With r2SCAN+D4, we obtain for orthorhombic GeSe (No. 63) a G of 17 GPa and a Young's modulus of 43 GPa. With r2SCAN meta-GGA, we obtain for triclinic PdNb7Zr8C16 (No. 2) a G of 173 GPa and a Young's modulus of 425 GPa. With r2SCAN meta-GGA, we obtain for triclinic WYN2 (No. 2) a G of 144 GPa and a Young's modulus of 359 GPa. Calculations on orthorhombic Nb15NaN16 (No. 42) with r2SCAN meta-GGA yield a G of 193 GPa and a Young's modulus of 481 GPa.